{"compound": "2×2 adatom structure of clean Ge(111)", "system": "reaction B(CH3)3(g) → B(CH3)2* + CH3* (dissociative adsorption; B(CH3)2 goes to the Ge rest atom and CH3 to the Ge adatom) at an adatom and the nearest rest atom (bare Ge and bare Ge), 1.66 nm² surface cell", "method": "r2SCAN+rVV10", "transition-state interatomic distance of the B–Ge bond made in the reaction [Å]": 2.18, "transition-state interatomic distance of the C–Ge bond made in the reaction [Å]": 2.22, "TS bond length of the B–C bond that is cleaved [Å]": 1.96, "lower bound on the imaginary vibrational wavenumber of the transition state [1/cm]": 544}